When the gas-phase dissociation InMe(OMe) → In(OMe) + CH3 is calculated with B2GP-PLYP-D3(BJ)//ωB97X-D3(BJ) (remark: not checked against measurements), the 0 K bond dissociation energy is 0.54 eV.
When gold replacing hafnium in m-HfO2 (μ_tot(q = -2) = 1 μB, μ_tot(q = -3) = 0 μB) is calculated with HSE06 (remark: it has rearranged away from the named sites; one vibration describes it poorly; such values missed their lab check), the Huang-Rhys parameter for charge state -2, from the relaxed geometry of charge state -3 is 97, the effective vibrational energy ħΩ of the charge -2 state along the -2/-3 configuration coordinate is 20 meV, the Huang-Rhys parameter for charge state -3, from the relaxed geometry of charge state -2 is 82, the effective vibrational energy ħΩ of the charge -3 state along the -2/-3 configuration coordinate is 17 meV and the photoluminescence linewidth at 0 K for recombination of a conduction-band electron with the defect in charge state -2 is 0.38 eV.
We ran LC-ωPBE-D3(BJ)/SMD//B3LYP-D4 on the aqueous cleavage of the Ge-Si bond of Ge(OSiH3)(SiH3)2-SiH3 (a cluster model of SiGe under its native oxide) by F⁻ (3 additional explicit H₂O, etchant at 1 mol L⁻¹, associative reaction path) (remark: this method missed its lab check; the change with temperature is unreliable; ωB97M-V's barriers for Ge and SiGe are far above those from measured etch rates) and found that its log10 k (Eyring, per bond, k in s⁻¹, 80 °C, 1 M etchant) is -12.9.
When the Kr–Te pair (neutral atoms, isolated) (most stable electronic state found) is calculated with scalar-relativistic r²SCAN, the highest occupied molecular orbital energy at a separation of 2.2 Å is -5.01 eV, the highest occupied molecular orbital energy at a separation of 2.4 Å is -5.14 eV, the highest occupied molecular orbital energy at a separation of 2.6 Å is -5.26 eV, the highest occupied molecular orbital energy at a separation of 2.8 Å is -5.21 eV, the highest occupied molecular orbital energy at a separation of 3 Å is -5.28 eV and the highest occupied molecular orbital energy at a separation of 3.25 Å is -5.36 eV.
When the reaction 3 MoI4(g) + 1/2 Si2Cl6(g) + 3/2 H2(g) → Mo3Si(s) + 6 I2(g) + 3 HCl(g) is calculated with rev-vdW-DF2 (remark: this method missed its lab check, putting depositions too far uphill), the reaction energy without zero-point or thermal corrections is 3.86 eV, the reaction free energy at 200 °C with each gas at 1 bar is 1.67 eV, the reaction free energy at 300 °C with each gas at 1 bar is 1.24 eV and the reaction free energy at 400 °C with each gas at 1 bar is 0.82 eV.
When gaseous GeCl3(NHtBu) (name: (tert-butylamino)trichlorogermane) is calculated with ωB97X-D3(BJ), the zero point energy (ZPE) is 3.922 eV.
We ran HISS on oxygen-vacancy–chlorine complex near the interface of an amorphous SiO2 film on amorphous InGaZnO4 (d_int = 1.2 Å (in a-InGaZnO4, from interface #2)) (remark: one site in one model; one charge is only metastable; the glass itself may hold the carrier; the same calculation in HSE06 missed its lab check) and found that its defect level (+1/0) above EV of a-InGaZnO4 is 3.97 eV, its defect level (+1/-1) above EV of a-InGaZnO4 is 3.86 eV and its defect level (0/-1) above EV of a-InGaZnO4 is 3.76 eV.
We ran ωB97M-V//ωB97X-D3(BJ) on TiCl(OH)⁻(g) → TiCl(g) + OH⁻(g) (remark: not checked against measurements) and found that its dissociation energy (T = 0 K) is 4.45 eV.
When antipolar orthorhombic (Pbca) Hf0.5Zr0.5O2 doped with 6.25 cat.% Ga, charge-compensated by oxygen vacancies on 1.56% of the O sites (lattice-matched to the polar phase's (001) plane under -3% biaxial strain, own minimum-energy orientation, cation disorder from a single Hf15Zr15Ga2O63 SQS) is calculated with HSE06 on r²SCAN+rVV10 geometries (remark: not checked against measurements), the highest occupied energy level vs. that of the ferroelectric Pca2_1 film, aligned on the anions is -0.09 eV and the CBO with respect to the polar Pca21 film, aligned at the anions is -0.21 eV.
When CaCu5-type LaCu5 in P6/mmm is calculated with PBEsol + Boltzmann transport (remark: the same calculation in r2SCAN missed its lab check; the phonons aren't converged), the a-axis phonon-limited resistivity at 373 K is 38.6 uOhm cm, the ρc(373 K), phonon-limited is 18.1 uOhm cm and the direction-averaged phonon-limited resistivity at 373 K is 28.1 uOhm cm.
We ran r²SCAN+rVV10 on ZrO2 (polar orthorhombic, No. 29) doped with Gd and Ta on 6.25% and 6.25% of the cation sites respectively (zero pressure, one Zr28Gd2Ta2O64 SQS) and found that its calculated density is 6.468 g/cm³ and its effective polar phonon frequency is 299 cm⁻¹.
When an intermediate of the gas-phase ligand exchange Ru(MeCp)2 + AlH3 → RuH(MeCp) + AlH2(MeCp) (singlet, with both the old and the new bonds) is calculated with ωB97X-D3(BJ), the scissile Ru–C bond distance is 2.31 Å, the Ru-C Mayer bond order (bond broken by the reaction) is 0.89, the scissile Al–H bond distance is 1.80 Å, the Al-H Mayer bond order (bond broken by the reaction) is 0.46, the Ru-H internuclear distance for the bond formed in going from reactants to products is 1.68 Å and the Mayer bond order (MBO) of the Ru–H bond created during the reaction is 0.48.